{"compound": "NaSrLaF6", "space_group": "P3, #143", "method": "DFT (r2SCAN)", "net magnetization [μB/atom]": 0.00}
{"compound": "Ca2SbBr", "space_group": "I41/amd, #141", "method": "DFT (r2SCAN)", "formation energy [eV atom⁻¹]": -1.65}
{"compound": "Li-doped MgTe (10^17.62 cm⁻³) grown at 1000 °C with an anion share of 0.31", "method": "VASP (PBEsol)", "remark": "an upper limit", "log10 of the p-type carrier density in 1/cm³": 0.0000}
{"compound": "CsLi2F3", "space_group": "Cmc21, #36", "method": "DFT (r2SCAN)", "volume [Å³ per atom]": 14.3}
{"compound": "Cu3TaTeSe2S", "space_group": "Cm", "method": "r²SCAN+rVV10", "calculated density [g/cm³]": 6.35, "energy above the convex hull of competing phases [meV/atom]": 11, "cohesive energy [eV atom⁻¹]": 4.50}
{"compound": "Li-doped SnSe (10^19.6 cm⁻³) grown at 450 °C with an anion share of 1", "method": "Our DFT code (r²SCAN)", "log10 of the p-type carrier density in 1/cm³": 19.95, "log₁₀(compensating charge density/cm⁻³)": 13.36, "supersaturation of the dopant [eV]": -0.0762}
{"compound": "Na10Li18Si7O28", "space_group": "P1", "method": "DFT (r2SCAN)", "volume [Å³ per atom]": 10.5}
{"compound": "CsLiIr4Si3", "space_group": "P4/mmm", "system": "(001) surface, another cut", "method": "DFT (PBE)", "specific surface energy [J m-2]": 0.45}
{"compound": "single-layer InSe after addition of 3 O and 1 Se (structure 854622)", "method": "Our DFT code (PBEsol)", "E − E_start [eV]": -5.73}
{"compound": "Ag-doped ZnTe (10^20.7 cm⁻³) grown at 1000 °C with an anion share of 1", "method": "HSE (33% exchange) defect energies with mass action", "log10 of the p-type carrier density in 1/cm³": 20.07, "log₁₀(compensating charge density/cm⁻³)": 19.3, "decimal logarithm of the solubility in atoms per cubic centimetre": 19.92, "supersaturation of the dopant [eV]": 0.166}
{"compound": "Zr3Sn8O22", "space_group": "P21, #4", "method": "DFT (r2SCAN)", "volume [Å³ per atom]": 12.1}
{"compound": "cadmium gallium sulfide (CdGa2S4)", "space_group": "P-4m2, #115", "method": "HSE06+D3", "net magnetization [μB/atom]": 0.00}
{"compound": "ThSiTe", "space_group": "Imm2, #44", "system": "(010) face", "method": "r²SCAN+rVV10", "ionization potential (IP) [eV]": 5.19}
{"compound": "MOF-74(Cd) with 3 out of 6 Cd atoms replaced by Ni and F on the aromatic rings", "method": "Our DFT code (rVV10)", "E_bind(PH3) [kJ mol⁻¹]": 95.8, "calculated density [g/cm³]": 1.44, "maximum free sphere diameter Df [Å]": 10}
{"compound": "CaThTe3", "space_group": "C2/m, #12", "system": "H_i", "method": "r²SCAN, against HSE06's band edges", "position of the defect's donor level below E_CBM [eV]": 1.12, "acceptor transition level relative to the valence band maximum [eV]": 0.94, "ionization energy of the deepest defect level, measured from the nearer band edge [eV]": 0.94}
{"compound": "BaPtGa", "space_group": "P213, #198", "method": "r²SCAN+rVV10", "bulk modulus (K) [GPa]": 61, "modulus of rigidity (G) [GPa]": 12, "Young's modulus [GPa]": 33}
{"compound": "Nb2Ni3Pt10", "space_group": "C2/m", "method": "DFT (PBE)", "formation energy [eV atom⁻¹]": -0.33}
{"compound": "H–Si–S–Si–CH3 dimer configuration under +0.5% strain", "method": "VASP (PBE, half hole)", "Si 2p chemical shift for the right-hand atom [eV]": 0.86}
{"compound": "CaNi2Si2", "space_group": "I4/mmm, #139", "system": "(112) face, spin-restricted", "method": "DFT (r2SCAN)", "specific surface energy [J m-2]": 1.37}
{"compound": "magnesium-doped c-GaN with a doping level of 10^16.5 cm⁻³, grown in 10^0 bar of hydrogen at 1000 °C (anion share 1) and post-annealed at 900 °C", "method": "Our DFT code (r²SCAN)", "remark": "hydrogen from H2 or its compound with the anion, whichever gives it the lower chemical potential", "Fermi energy at 300 K [eV]": 0.211}
{"compound": "LaPdSb", "space_group": "P63mc, #186", "method": "DFT (r2SCAN)", "volume [Å³ per atom]": 25.5}
{"compound": "Al on Al(100), at 280 K and 0.5 ML/s", "method": "PBE barriers and bonds in kinetic Monte Carlo", "decimal logarithm of the island density per square centimetre": 12.69, "seed-layer fraction not covered at 1 monolayers [%]": 3.05}
{"compound": "CeOs4P3", "space_group": "P4/mmm, #123", "method": "DFT (r2SCAN)", "remark": "the magnetic order is undecided", "net magnetization [μB/atom]": 0.00}
{"compound": "La4NiN", "space_group": "C2/m, #12", "system": "(001) face, spin-restricted", "method": "DFT (r2SCAN)", "specific surface energy [J m-2]": 0.71}